DFT results

compound	space group	case	functional	result
Cu8Ge	I4/mmm	(100) surface, 15.3 Å film	HSE06	mean density of states in a window of roughly ±0.2 eV centred on EF 0.205 states/eV per atom
Yb5Au3	I4/mcm	point defect Au_Yb^0 (4-fold site), supercell of 32 atoms, under ytterbium-rich conditions	MACE-MPA-0 (machine-learned potential)	formation energy 1.56 eV
PdNiAu2Sn4	P2/m	point defect Al_Sn (6-fold site), substitution level 1/16	PBEsol	mean density of states in a window of roughly ±0.4 eV centred on EF 0.416 states/eV per atom
Cu2CdGeTe4	I-42m	point defect Tl_Cd, substitution level 1/4	HSE06	calculated electronic gap between occupied and empty levels 0.000 eV